Computed values

We ran SCAN+rVV10 on NbW2S3Se3 (space group P3m1) and found that its mean density of states in a window of roughly ±0.2 eV centred on EF is 0.298 states/eV per atom.

We ran vdW-DF2 on NbMoCo4 (space group F-43m) (in the MnNbCo4 lattice) and found that its mean density of states in a window of roughly ±0.2 eV centred on EF is 2.044 states/eV per atom.

When LaAgSbF (space group P4/nmm) (on the lattice of LaAgAsF) is calculated with PBEsol, the mean density of states in a window of roughly ±0.2 eV centred on EF is 0.052 states/eV per atom.

When Li2CaAg2Sb2 (space group R-3m) is calculated with PBEsol, the mean density of states in a window of roughly ±0.2 eV centred on EF is 0.153 states/eV per atom.

We ran HSE06 on Sn6SiGe3 (space group Imm2) (at 1 GPa) and found that its mean density of states in a window of roughly ±0.2 eV centred on EF is 0.032 states/eV per atom.

We ran rev-vdW-DF2 on CSe2 (space group P-3m1) and found that its mean density of states in a window of roughly ±0.2 eV centred on EF is 0.618 states/eV per atom, its mean magnitude of the group velocity on the Fermi surface is 5.816 10⁵ m/s and its total-energy difference E − E_Cmce is 597.2 meV/atom.

We ran HSE12 on MgY2Ni4Si3 (space group P-4m2) ((110) biaxial strain, ε = +1%) and found that its mean density of states in a window of roughly ±0.2 eV centred on EF is 0.329 states/eV per atom.

We ran WC on PdPt2Sb2 (space group R-3m) (uniaxial [11-20] strain of -1%) and found that its mean density of states in a window of roughly ±0.2 eV centred on EF is 0.376 states/eV per atom.

We ran vdW-DF3-opt1 on Ca2CuGa3Al4 (space group P-4m2) and found that its mean density of states in a window of roughly ±0.2 eV centred on EF is 0.218 states/eV per atom.

When MoRh2Pt (space group Pmm2) (uniaxial [010] strain of +1.5%) is calculated with vdW-DF-C09, the mean density of states in a window of roughly ±0.2 eV centred on EF is 1.075 states/eV per atom, the mean magnitude of the group velocity on the Fermi surface is 3.554 10⁵ m/s, the strain-induced change in total energy is 4.050 meV/atom and the uniaxial stress (tension positive) is 5.840 GPa.

We ran r2SCAN+rVV10 on Sc4AlInSi4 (space group P4/m) and found that its mean density of states in a window of roughly ±0.2 eV centred on EF is 0.329 states/eV per atom.

When VTa3C3Si (space group R3m) is calculated with HSE06, the mean density of states in a window of roughly ±0.2 eV centred on EF is 0.419 states/eV per atom.

When SrZn2YTe4 (space group P2/m) is calculated with r2SCAN, the mean density of states in a window of roughly ±0.2 eV centred on EF is 0.455 states/eV per atom, the shear modulus (VRH average) is 11.43 GPa, the VRH Young's modulus is 31.19 GPa, the ν_VRH is 0.364, the isotropic aggregate VP is 3.061 km s⁻¹ and the polycrystalline transverse sound velocity is 1.417 km s⁻¹.

When Ti2Ag3 (space group I4/mmm) is calculated with rMS-RPBEl, the mean density of states in a window of roughly ±0.2 eV centred on EF is 0.651 states/eV per atom, the spin polarization ratio near the Fermi energy is 3.69 % and the maximum local spin moment is 0.816 Bohr magnetons.

We ran PBEsol on Ti2HfMoC4 (space group C2/m) ((001) biaxial strain, ε = +0.75%) and found that its mean density of states in a window of roughly ±0.2 eV centred on EF is 0.329 states/eV per atom, its strain-induced change in total energy is 2.275 meV/atom and its mean in-plane stress σ∥ (positive = tensile) is 4.602 GPa.

We ran r2SCAN on L12-ordered Fe3Pt and found that its mean density of states in a window of roughly ±0.2 eV centred on EF is 0.974 states/eV per atom, its mean magnitude of the group velocity on the Fermi surface is 3.073 10⁵ m/s, its spin polarization ratio near the Fermi energy is -68.46 % and its maximum local spin moment is 2.996 Bohr magnetons. In the lab, it shows an ordered moment of 2.7 μB (Cu3Au type, for Fe, 4.2 K, atomically ordered).

We ran PBEsol on Ta3WB3 (space group R3m) (uniaxial [0001] strain of +1.5%) and found that its mean density of states in a window of roughly ±0.2 eV centred on EF is 0.428 states/eV per atom, its strain-induced change in total energy is 2.415 meV/atom and its uniaxial stress (tension positive) is 4.199 GPa.

We ran r2SCAN on MoRh6Sn (space group P4/mmm) (+2% biaxial strain in the (001) plane, other dimensions held) and found that its mean density of states in a window of roughly ±0.2 eV centred on EF is 0.635 states/eV per atom, its strain-induced change in total energy is 19.14 meV/atom and its mean in-plane stress σ∥ (positive = tensile) is 10.31 GPa.

We ran HSE06 on MnFeRhGe (space group F-43m) (-2.4% biaxial strain in the (111) plane, other dimensions held) (remark: doubtful: the cells may be in different spin or electronic states, so their differences needn't come from the stated change) and found that its mean density of states in a window of roughly ±0.2 eV centred on EF is 0.226 states/eV per atom, its spin polarization ratio near the Fermi energy is 48.86 % and its maximum local spin moment is 3.722 Bohr magnetons.

We ran PBEsol on LaY2RhPd2Al3 (space group Amm2) (in the LaY2RhPd2Sn3 lattice) and found that its mean density of states in a window of roughly ±0.2 eV centred on EF is 0.740 states/eV per atom.

We ran r2SCAN on InBiS2 (space group C2/m) (3 GPa) and found that its mean density of states in a window of roughly ±0.2 eV centred on EF is 0.122 states/eV per atom.

When NiAuAgIn2 (space group P3m1) (uniaxial [11-20] strain of -2%) is calculated with MS0, the mean density of states in a window of roughly ±0.2 eV centred on EF is 0.468 states/eV per atom.

We ran PBEsol+SOC on cubic Laves phase YCo2 and found that its mean density of states in a window of roughly ±0.2 eV centred on EF is 1.325 states/eV per atom, its maximum local spin moment is 0.978 Bohr magnetons and its maximum magnitude of the site-projected orbital moment is 0.088 Bohr magnetons.

When Co3Si (space group P6_3/mmc) is calculated with AM05, the mean density of states in a window of roughly ±0.2 eV centred on EF is 1.143 states/eV per atom.

We ran r2SCAN on CeIrAl4Ga2 (space group P4/mmm) (in the CeIrAl4Si2 lattice) (remark: doubtful: a missing or small moment may come from starting with too little spin, or none) and found that its mean density of states in a window of roughly ±0.2 eV centred on EF is 0.647 states/eV per atom.

When KTiTe2 (space group R3m) (in the KZrTe2 lattice) is calculated with PBEsol, the mean density of states in a window of roughly ±0.2 eV centred on EF is 0.497 states/eV per atom, the mean magnitude of the group velocity on the Fermi surface is 1.501 10⁵ m/s, the spin polarization ratio near the Fermi energy is 70.33 %, the shear modulus (VRH average) is 17.26 GPa, the VRH Young's modulus is 42.79 GPa and the C11 is 49.84 GPa.

When Fe5Al4Si (space group P4/mmm) is calculated with rev-vdW-DF2, the mean density of states in a window of roughly ±0.2 eV centred on EF is 1.015 states/eV per atom, the spin polarization ratio near the Fermi energy is -50.60 % and the maximum local spin moment is 0.680 Bohr magnetons.

We ran PBEsol on ordered AlSb0.8As0.2 (space group R-3m) and found that its mean density of states in a window of roughly ±0.2 eV centred on EF is 0.439 states/eV per atom.

When PtCu2 (space group C2/m) (16 GPa) is calculated with HSE06, the mean density of states in a window of roughly ±0.2 eV centred on EF is 0.265 states/eV per atom.

When SrZnSn2 (space group Cmcm) (in the SrAuSn2 lattice) is calculated with PBEsol, the mean density of states in a window of roughly ±0.2 eV centred on EF is 0.358 states/eV per atom.

When AgAl4 (space group R-3m) (-2.4% uniaxial strain along [1-100]) is calculated with HISS, the mean density of states in a window of roughly ±0.2 eV centred on EF is 0.242 states/eV per atom, the strain-induced change in total energy is 4.504 meV/atom and the uniaxial stress (tension positive) is -3.443 GPa.

When NbPd2Au (space group R-3m) (in the VPd2Au lattice) is calculated with r2SCAN, the mean density of states in a window of roughly ±0.2 eV centred on EF is 0.650 states/eV per atom, the mean magnitude of the group velocity on the Fermi surface is 5.916 10⁵ m/s, the shear modulus (VRH average) is 61.21 GPa, the VRH Young's modulus is 169.7 GPa, the C11 is 336.9 GPa and the C12 is 228.0 GPa.